Computed values

compound, space group, method, remark, result
AlAu₄Mg₂Zn, #166, DFT (r2SCAN), -, resistivity times mean free path along worst axis 10.4 ×10⁻¹⁶ Ω m²
C₁₁H₁₆ClNO₃, #2, r2SCAN+rVV10, -, energy above hull 119 meV/atom; cohesive energy 4.65 eV/atom; density 1.44 g/cm³
InRh₄SnZn₂, #123, DFT (r2SCAN), -, shear modulus 80.8 GPa; Young's modulus 212 GPa; Poisson ratio 0.31; density 10.8 g/cm³; hydrostatic bulk modulus 187 GPa; universal anisotropy index 0.15
Sr6BiSb2P, P21/c, r2SCAN+rVV10, -, field gradient Vzz (Bi) 23.6 ×10²¹ V/m²; field gradient's asymmetry (Bi) 0.61; quadrupole coupling size (Bi) 241 MHz; highest NQR line (Bi) 38.9 MHz; field gradient Vzz (Sb) -6.40 ×10²¹ V/m²; field gradient's asymmetry (Sb) 0.60
glauberite (CaNa₂O₈S₂), -, DFT (r2SCAN), -, electron density of states mass 0.54 m_e; effective density of conduction states at 300 K 9.9e+18 per cm³; distance to the next conduction band 1.35 eV; hole mass 7.0 m_e; hole density of states mass 13 m_e; effective density of valence states at 300 K 1.1e+21 per cm³
Co₂Nb₃Si, #227, DFT (r2SCAN), -, formation energy -0.34 eV/atom
MgSnZn, #216, DFT (r2SCAN), -, states at Fermi level with spin-orbit coupling 0.19 per eV per atom
Br₂F₁₁Rb, #140, hybrid DFT (HSE06), -, calculated band gap 4.46 eV
LiBa2CuAs2, P-6m2, r2SCAN+rVV10, -, volume 25.7 Å³/atom
As₄SSc₅, #71, DFT (r2SCAN), -, resistivity times mean free path along worst axis 30.0 ×10⁻¹⁶ Ω m²
AgAsKRb, #40, r2SCAN+rVV10, -, formation energy -0.47 eV/atom
Ga₈Ir₃Tm₃, #71, DFT (r2SCAN), 4f levels left out, calculated band gap with spin-orbit coupling 0.00 eV
BaPSc, #129, r2SCAN+rVV10, -, mean Bader charge (Ba) 0.91 e; mean Bader charge (Sc) 1.33 e; mean Bader charge (P) -2.25 e
BiHg₃Li₄, #139, DFT (r2SCAN), -, states at the Fermi level 0.28 per eV per atom
Au₃Ca₂Ga₅, #72, DFT (r2SCAN), -, volume 20.0 Å³/atom
ZnInF5·7H2O, P-1, r2SCAN+rVV10 shifted to the HSE06 gap, -, refractive index at 589 nm (at 28° from b) 1.44; refractive index at 589 nm (at 40° from c) 1.44; refractive index at 589 nm (at 23° from a) 1.46